DFT results

With r²SCAN, we obtain for a neutral P-on-As antisite (site 1 of 3) in Al4PAs3 [R3m] (32-atom cell, from the pure elements) a defect formation energy of -0.21 eV. Calculations on the neutral Hg self-interstitial in ordered HgS0.75Se0.25 [P3m1, trigonal] (48-atom simulation cell, with respect to the elemental phases) with SG4 (remark: doubtful: it includes the strain energy of another functional's geometry) yield a defect formation energy of 1.32 eV. Calculations on the neutral Mg self-interstitial in SrMg4In8 [C2/m, monoclinic] (26-atom simulation cell, with respect to the elemental phases) with PBEsol yield a defect formation energy of 0.78 eV. Calculations on a neutral vacancy on the Mg sublattice in Mg3Y3PdCuAl [P3, trigonal] (27-atom simulation cell, with respect to the elemental phases) with r²SCAN yield a defect formation energy of 1.75 eV. Calculations on a neutral I vacancy (next to 1 K, 3 Rb and 2 Tl) in Rb2KTlI4 [P2/m] (32-atom cell, from the pure elements) with PBEsol yield a defect formation energy of 3.32 eV. With HSE06, we obtain for a neutral vacancy on the Ge sublattice (6-fold site) in LaRuGe3 [I4mm, tetragonal] (25-atom simulation cell, with respect to the elemental phases) (remark: doubtful: it includes the strain energy of another functional's geometry) a defect formation energy of 2.74 eV. Calculations on a neutral vacancy on the Y sublattice (next to 8 Pt, 2 Sc and 4 Y) in Y5ScPt6 [C2/m, monoclinic] (24-atom simulation cell, with respect to the elemental phases) with vdW-DF-C09 (remark: doubtful: it includes the strain energy of another functional's geometry) yield a defect formation energy of 2.67 eV. With GAM, we obtain for the neutral Sr self-interstitial in Sr3Ru4Sn4 [I-42m, tetragonal] (33-atom simulation cell, with respect to the elemental phases) (remark: doubtful: it includes the strain energy of another functional's geometry) a defect formation energy of 3.17 eV. With PBEsol, we obtain for neutral antisite La on the Zn sublattice (8-fold site) in La2Au3Zn6 [P31m, trigonal] (33-atom simulation cell, with respect to the elemental phases) (remark: doubtful) a defect formation energy of 1.00 eV. Calculations on neutral antisite Ga on the Sb sublattice (site 1 of 3) in In5GaSb6 [P1, triclinic] (36-atom simulation cell, with respect to the elemental phases) with LDA (remark: doubtful: it includes the strain energy of another functional's geometry) yield a defect formation energy of 1.28 eV. Calculations on neutral H at an interstitial site in ordered Cd0.2Zn0.8S0.2Se0.8 [I-4m2, tetragonal] (30-atom simulation cell, with respect to the elemental phases) with PBEsol yield a defect formation energy of 2.16 eV. Calculations on a neutral vacancy on the Ag sublattice in Mg2AgGeTe4 [I-42m, tetragonal] (32-atom simulation cell, with respect to the elemental phases) with HSE06 (remark: doubtful: it includes the strain energy of another functional's geometry) yield a defect formation energy of -0.07 eV. Calculations on a neutral vacancy on the Cr sublattice in CrMnRuSb [F-43m, cubic] (32-atom simulation cell, with respect to the elemental phases) with MACE-MPA-0 (machine-learned potential) yield a defect formation energy of -0.16 eV. Calculations on a neutral Zn vacancy (next to 12 Zn) in HfAgZn14 [Amm2] (32-atom cell, from the pure elements) with r²SCAN yield a defect formation energy of 0.54 eV. Calculations on a neutral vacancy on the C sublattice (next to 2 Ta, 2 V and 2 W) in Ta5W2VC8 [Cm, monoclinic] (48-atom simulation cell, with respect to the elemental phases) with SevenNet-l3i5 (machine-learned potential) yield a defect formation energy of -0.14 eV. Calculations on a neutral vacancy on the Pd sublattice (site 4 of 4) in HfZrTiPd4As4 [P1, triclinic] (33-atom simulation cell, with respect to the elemental phases) with MACE-MPA-0+D3(BJ) (machine-learned potential) yield a defect formation energy of 1.26 eV. Calculations on a neutral vacancy on the Bi sublattice (site 1 of 3) in Y4SbBi3 [P2/c, monoclinic] (32-atom simulation cell, with respect to the elemental phases) with SCAN+rVV10 (remark: doubtful: it includes the strain energy of another functional's geometry) yield a defect formation energy of 3.20 eV. Calculations on a neutral Zn-on-In antisite in ZrRhZnIn [F-43m] (32-atom cell, from the pure elements) with PBEsol yield a defect formation energy of 0.36 eV. Calculations on a neutral vacancy on the S sublattice (site 3 of 3) in Zn6S3Se2Te [P3m1, trigonal] (36-atom simulation cell, with respect to the elemental phases) with MACE-MPA-0 (machine-learned potential) yield a defect formation energy of 3.59 eV. With MACE-MPA-0 (machine-learned potential), we obtain for neutral antisite As on the P sublattice (site 3 of 3) in Ga6AlP3As4 [Imm2, orthorhombic] (28-atom simulation cell, with respect to the elemental phases) a defect formation energy of 0.12 eV. Calculations on a neutral Si-on-Ba antisite in trigonal BaSi2 [P-3m1] (27-atom cell, Si-rich) with HSE06 (remark: doubtful: it includes the strain energy of another functional's geometry) yield a defect formation energy of 2.25 eV. Calculations on neutral antisite Sn on the Bi sublattice in La3Sn4Bi [I4/mcm, tetragonal] (32-atom simulation cell, with respect to the elemental phases) with r²SCAN yield a defect formation energy of 0.36 eV. Calculations on neutral antisite Sc on the Co sublattice in ScCoIn5 [P4/mmm, tetragonal] (28-atom simulation cell, with respect to the elemental phases) with r²SCAN yield a defect formation energy of 0.84 eV. With WC, we obtain for a neutral vacancy on the O sublattice (site 10 of 10) in ordered Ta0.5Nb1.5O5 [P1, triclinic] (28-atom simulation cell, with respect to the elemental phases) (remark: doubtful: it includes the strain energy of another functional's geometry) a defect formation energy of 5.48 eV. With LAK, we obtain for neutral antisite Rh on the La sublattice in MgLaRh4 [F-43m, cubic] (24-atom simulation cell, with respect to the elemental phases) (remark: doubtful: it includes the strain energy of another functional's geometry) a defect formation energy of 1.80 eV. With PBEsol, we obtain for a neutral vacancy on the N sublattice (next to 3 Ge) in ordered ZrGe1.5Si0.5N4 [Imm2, orthorhombic] (28-atom simulation cell, with respect to the elemental phases) a defect formation energy of 1.30 eV. With r2SCAN+D3(BJ)-ATM, we obtain for neutral antisite Ta on the Nb sublattice (site 1 of 2) in TiTa3Nb2C3 [P3m1, trigonal] (36-atom simulation cell, with respect to the elemental phases) a defect formation energy of -0.18 eV. Calculations on a neutral O interstitial in NaBa4CuC2O10 [I-42m] (36-atom cell, from the pure elements) with r2SCAN+D4 yield a defect formation energy of 1.02 eV. With r2SCAN+D3(BJ), we obtain for neutral He at an interstitial site in ordered GaTeBr0.5I0.5 [Cm, monoclinic] (36-atom simulation cell, with respect to the elemental phases) a defect formation energy of 0.22 eV. Calculations on a neutral Na vacancy in Na2TiF6 [P-31m] (27-atom cell, from the pure elements) with rMS-RPBEl (remark: doubtful: it includes the strain energy of another functional's geometry) yield a defect formation energy of 6.28 eV. Calculations on a neutral Hf vacancy (site 3 of 3) in Hf3S4Te2 [P3m1] (36-atom cell, from the pure elements) with r²SCAN (remark: doubtful: it includes the strain energy of another functional's geometry) yield a defect formation energy of 4.76 eV. With LDA, we obtain for neutral H at an interstitial site in HfCo4Zn8 [C2/m, monoclinic] (26-atom simulation cell, with respect to the elemental phases) (remark: doubtful: it includes the strain energy of another functional's geometry) a defect formation energy of -0.71 eV.